Q: What does ωB97M-V//ωB97X-D3(BJ) give for Cl⁺ fragment ion production via e⁻ + SnOCl → SnO + Cl⁺ + 2e⁻ in the gas phase (remark: not checked against measurements; unsure, as CCSD(T) disagrees)?
A: The 0 K thermochemical limit for the reaction is 15.00 eV.

Task: estimate the PBEsol + Boltzmann transport with a constant relaxation time result for PdPb2 (I4/mcm, No. 140) (r2SCAN-optimized geometry) (remark: the same calculation in r2SCAN missed its lab check on Hall coefficients for a constant mean free path; a component's sign depends on the scattering that is assumed).
Answer: ordinary R_H at 295 K (H ∥ a, low-field limit, negative if electron-like) 0.298 ×10⁻¹⁰ m³/C, initial slope dρ_H/dB of the ordinary Hall resistivity at 295 K for B ∥ c (negative if electron-like) -2.38 ×10⁻¹⁰ m³/C and orientation-averaged normal Hall coefficient at 295 K (low field, negative for n-type conduction) -0.594 ×10⁻¹⁰ m³/C